formula  symmetry  system  functional  result
wurtzite MgTe  -  +4.5% shear strain between [11-20] and [1-100]  AM05  lowest optical phonon at the zone centre (negative if imaginary) 37.54 cm⁻¹; mean electronic relative permittivity 5.474; long-wavelength refractive index (mean over directions) 2.340
Sn2In2STe4  P-3m1  -  r²SCAN+rVV10  lattice constant a 4.278 Å; lattice constant c 17.02 Å; density 6.214 g/cm³; mean distance to the nearest neighbour 2.937 Å